At the r²SCAN level, CaZrSeO6 (space group P312) (-0.8% biaxial strain in the (11-20) plane) (remark: doubtful) shows a hole mass (harmonic mean over directions) of 6.216 m_e.

According to r2SCAN0, MgO<sub>4</sub>SnZn (space group Cm) has a computed smallest direct gap of 4.682 eV and a median energy of the optical transitions of 12.45 eV.